First-principles data

* MnP-type iridium monosilicide (Pnma, #62): r2SCAN magnetic moment 0.0 μB per atom
* tetragonal Sb2SiTe5 (I4/mmm, #139): r2SCAN+rVV10 crystallographic density D_x 6.42 g/cm3, E_hull (compound itself excluded from the hull) 271 meV per atom, E_coh 2.72 eV/atom, electronic DOS g(E_F) 0.70 per eV per atom